First-principles data

At the DFT-r2SCAN level, SrAgTe2S4 in I-42m shows an occupation n_4d per Ag atom of 9.8, a mean energy of the filled silver 4d states measured from the Fermi level of -3.48 eV, an occupation n_5s per Te atom of 1.9, a mean energy of the filled tellurium 5s states measured from the Fermi level of -11.53 eV, an occupation n_5p per Te atom of 3.5 and an occupation n_3p per S atom of 4.8.
At the r2SCAN+U level, Ba2MnSi2O7 in C2/c shows an occupation n_5p per Ba atom of 5.9, a Ba 5p-band center vs. VBM (occupied states) of -11.38 eV, an occupation n_3d per Mn atom of 5.2, a Mn 3d-band center vs. VBM (occupied states) of -1.86 eV, an occupation n_3p per Si atom of 0.9 and a Si 3p-band center vs. VBM (occupied states) of -4.80 eV.
At the DFT-r2SCAN level, Zr2AlAs in Amm2 shows an occupation n_4d per Zr atom of 3.3, a mean energy of the filled zirconium 4d states measured from the Fermi level of -2.29 eV, an occupation n_3p per Al atom of 2.1, a mean energy of the filled aluminum 3p states measured from the Fermi level of -3.34 eV, an occupation n_4s per As atom of 1.4 and a mean energy of the filled arsenic 4s states measured from the Fermi level of -12.73 eV.
According to r2SCAN+U, La2FeGeO6 in P-1 has an occupation n_5d per La atom of 1.1, a La 5d-band center vs. VBM (occupied states) of -4.27 eV, an occupation n_4f per La atom of 0.2, a La 4f-band center vs. VBM (occupied states) of -3.42 eV, an occupation n_3d per Fe atom of 6.2 and a Fe 3d-band center vs. VBM (occupied states) of -3.48 eV.
At the r2SCAN+U level, tetragonal MoLaO4 in No. 88 shows an occupation n_5d per La atom of 1.1, a La 5d-band center vs. VBM (occupied states) of -5.07 eV, an occupation n_4f per La atom of 0.2, a La 4f-band center vs. VBM (occupied states) of -4.07 eV, an occupation n_4d per Mo atom of 3.6 and a Mo 4d-band center vs. VBM (occupied states) of -5.42 eV.
At the DFT-r2SCAN level, orthorhombic Pt6ZrY5 in No. 71 shows an occupation n_4d per Y atom of 2.0, a mean energy of the filled yttrium 4d states measured from the Fermi level of -3.02 eV, an occupation n_4d per Zr atom of 2.9, a mean energy of the filled zirconium 4d states measured from the Fermi level of -3.30 eV, an occupation n_5d per Pt atom of 9.0 and a mean energy of the filled platinum 5d states measured from the Fermi level of -3.59 eV.
According to r2SCAN+rVV10, trigonal ZrK2As2S6 in No. 147 has an occupation n_3p per S atom of 4.7 and a S 3p-band center vs. VBM (occupied states) of -2.00 eV.
At the DFT-r2SCAN level, Zr4PtC2 in Cmcm shows an occupation n_4d per Zr atom of 2.9, a mean energy of the filled zirconium 4d states measured from the Fermi level of -2.49 eV, an occupation n_5d per Pt atom of 8.8, a mean energy of the filled platinum 5d states measured from the Fermi level of -4.06 eV, an occupation n_2p per C atom of 3.3 and a mean energy of the filled carbon 2p states measured from the Fermi level of -2.86 eV.
According to r2SCAN+U, monoclinic Am2GaMnO6 in No. 14 has an occupation n_6d per Am atom of 1.1, an Am 6d-band center vs. VBM (occupied states) of -4.77 eV, an occupation n_5f per Am atom of 6.2, an Am 5f-band center vs. VBM (occupied states) of -0.90 eV, an occupation n_2p per O atom of 4.9 and an O 2p-band center vs. VBM (occupied states) of -4.20 eV.
According to DFT-r2SCAN, LaMgB3O7 in Cmme has an occupation n_5d per La atom of 1.1, a La 5d-band center vs. VBM (occupied states) of -2.75 eV, an occupation n_4f per La atom of 0.2, a La 4f-band center vs. VBM (occupied states) of -1.65 eV, an occupation n_2p per B atom of 1.0 and a B 2p-band center vs. VBM (occupied states) of -5.16 eV.
According to DFT-r2SCAN, monoclinic GaYGe in No. 9 has an occupation n_4s per Ge atom of 1.2, a mean energy of the filled germanium 4s states measured from the Fermi level of -9.92 eV, an occupation n_4p per Ge atom of 3.0 and a mean energy of the filled germanium 4p states measured from the Fermi level of -3.93 eV.
According to DFT-r2SCAN, tetragonal Pd3MgLa2As4 in No. 115 has an occupation n_4s per As atom of 1.6, a mean energy of the filled arsenic 4s states measured from the Fermi level of -11.54 eV, an occupation n_4p per As atom of 3.8 and a mean energy of the filled arsenic 4p states measured from the Fermi level of -3.76 eV.
At the r2SCAN+rVV10 level, cubic ScLiCs2At6 in No. 225 shows an occupation n_5p per Cs atom of 6.0, a Cs 5p-band center vs. VBM (occupied states) of -8.00 eV, an occupation n_3d per Sc atom of 1.6, a Sc 3d-band center vs. VBM (occupied states) of -2.02 eV, an occupation n_6p per At atom of 5.5 and an At 6p-band center vs. VBM (occupied states) of -1.57 eV.
At the DFT-r2SCAN level, hexagonal AuNb4B2S in No. 187 shows an occupation n_3p per S atom of 4.4 and a mean energy of the filled sulfur 3p states measured from the Fermi level of -5.76 eV.
According to DFT-r2SCAN, AlB2 in P6/mmm has an occupation n_3p per Al atom of 1.4, a mean energy of the filled aluminum 3p states measured from the Fermi level of -8.66 eV, an occupation n_2p per B atom of 2.8 and a mean energy of the filled boron 2p states measured from the Fermi level of -6.23 eV.
According to DFT-r2SCAN, tetragonal Au6PdV in No. 123 has an occupation n_3d per V atom of 3.8, a mean energy of the filled vanadium 3d states measured from the Fermi level of -1.27 eV, an occupation n_4d per Pd atom of 9.5, a mean energy of the filled palladium 4d states measured from the Fermi level of -2.02 eV, an occupation n_5d per Au atom of 9.7 and a mean energy of the filled gold 5d states measured from the Fermi level of -4.44 eV.
At the DFT-r2SCAN level, VFeIr6 in P4/mmm shows an occupation n_3d per V atom of 3.8, a mean energy of the filled vanadium 3d states measured from the Fermi level of -2.64 eV, an occupation n_3d per Fe atom of 6.4, a mean energy of the filled iron 3d states measured from the Fermi level of -3.66 eV, an occupation n_5d per Ir atom of 7.9 and a mean energy of the filled iridium 5d states measured from the Fermi level of -3.61 eV.
At the DFT-r2SCAN level, tetragonal In2PdTi3 in No. 123 shows an occupation n_3d per Ti atom of 2.9, a mean energy of the filled titanium 3d states measured from the Fermi level of -1.75 eV, an occupation n_4d per Pd atom of 9.2, a mean energy of the filled palladium 4d states measured from the Fermi level of -3.84 eV, an occupation n_5s per In atom of 1.1 and a mean energy of the filled indium 5s states measured from the Fermi level of -6.54 eV.
At the DFT-r2SCAN level, monoclinic SnIn3Pd in No. 12 shows an occupation n_5s per Sn atom of 1.5, a mean energy of the filled tin 5s states measured from the Fermi level of -6.71 eV, an occupation n_5p per Sn atom of 2.4 and a mean energy of the filled tin 5p states measured from the Fermi level of -2.93 eV.
According to r2SCAN+rVV10, monoclinic LiHCl2 in No. 8 has an occupation n_1s per H atom of 0.4, a H 1s-band center vs. VBM (occupied states) of -4.76 eV, an occupation n_3p per Cl atom of 5.6 and a Cl 3p-band center vs. VBM (occupied states) of -1.11 eV.
At the DFT-r2SCAN level, ZnIn6Sn in C2/m shows an occupation n_3d per Zn atom of 10, a mean energy of the filled zinc 3d states measured from the Fermi level of -7.47 eV, an occupation n_5s per In atom of 1.3, a mean energy of the filled indium 5s states measured from the Fermi level of -4.72 eV, an occupation n_5p per In atom of 1.8 and a mean energy of the filled indium 5p states measured from the Fermi level of -3.67 eV.
According to DFT-r2SCAN, La4Ni3Ge in Pmm2 has an occupation n_5d per La atom of 2.3, a mean energy of the filled lanthanum 5d states measured from the Fermi level of -1.82 eV, an occupation n_4f per La atom of 0.2, a mean energy of the filled lanthanum 4f states measured from the Fermi level of -1.48 eV, an occupation n_3d per Ni atom of 8.8 and a mean energy of the filled nickel 3d states measured from the Fermi level of -1.85 eV.
At the DFT-r2SCAN level, AcAg4Cd2 in I4/mmm shows an occupation n_6d per Ac atom of 2.8, a mean energy of the filled actinium 6d states measured from the Fermi level of -2.46 eV, an occupation n_5f per Ac atom of 0.5, a mean energy of the filled actinium 5f states measured from the Fermi level of -2.81 eV, an occupation n_4d per Ag atom of 9.8 and a mean energy of the filled silver 4d states measured from the Fermi level of -5.07 eV.
According to r2SCAN+rVV10, monoclinic In4SbS8 in No. 8 has an occupation n_5s per In atom of 0.9, a mean energy of the filled indium 5s states measured from the Fermi level of -6.30 eV, an occupation n_5p per In atom of 1.5, an occupation n_5s per Sb atom of 1.7, a mean energy of the filled antimony 5s states measured from the Fermi level of -9.08 eV and an occupation n_5p per Sb atom of 2.4.